DFT results

Calculations on BaNiBiO₆ [P312] (cell parameters taken from BaPtBiO₆) with GGA-PBEsol yield a total magnetic moment per atom of 0.11 Bohr magnetons per atom.

With HSE06, we obtain for Ag4SnSb [P4/mmm] (+1.5% biaxial strain in the (110) plane, other dimensions held) a N(E) within ~0.2 eV of E_F of 0.358 states/eV per atom, an E_strain of 4.038 meV/atom and a mean in-plane stress σ_∥ (positive = tensile) of 2.002 GPa.

Calculations on Li2LaBiSe2S2 [P2/m] with GGA-PBEsol yield a formation energy per atom of -1.25 eV atom⁻¹.

Calculations on YCu₄Zn₂ [I4/mmm] with GAM yield a formation energy per atom of -0.13 eV atom⁻¹.